{"formula": "1T-VS₂", "xc": "HSE06", "calculated band gap [eV]": 0.40}